Calculated properties

## amorphous InGaZnO4, In atom (neighbours O at 2.07, 2.12, 2.15 and 2.28 Å; H at 1.89 Å; nearest metal Ga at 3.14 Å; 1.89 Å from the defect) at interstitial H (charge -1; as H on metal; nearest metals In at 1.9 Å, In at 2.0 Å, Ga at 3.2 Å, Ga at 3.3 Å and Ga at 3.4 Å)
LAK on r2SCAN geometries results
remark: such values missed their lab check, which had only other elements; a learned potential made the glass; usually not the lowest form at this charge; includes a lasting rearrangement of the glass; the sign means little, as η is near 1
¹¹⁵In nuclear quadrupole coupling constant (C_Q): -169 MHz
EFG asymmetry parameter η: 0.95